1. the Σ5 (210)[001] symmetric tilt grain boundary in fcc Ir, pulled along its normal at 0 K with the lateral lattice held, 30-site bicrystal 3.9 Å across at its narrowest with boundaries 13 Å apart, 450 eV cutoff: RPBE (remark: not checked against measurements) last normal stress before it first gives way 23.1 GPa
2. Bi substituting for Al at the Σ7 (321)[-111] symmetric tilt grain boundary in fcc Al, one Bi atom per 0.30 nm² of boundary, pulled along its normal at 0 K with the lateral lattice held, 52-site bicrystal 4.9 Å across at its narrowest with boundaries 14 Å apart: RPBE (remark: not checked against measurements) last normal stress before it first gives way 3.6 GPa